RPBE on r2SCAN geometries predicts that gold in place of an molybdenum atom in amorphous Mo2C (mean over sites) (remark: not checked against measurements; a learned potential made the glass; some hops end in hardly any well; sites were chosen for an easy hop of the host's atom) has a barrier to jump into a neighbouring Mo vacancy of 0.22 eV.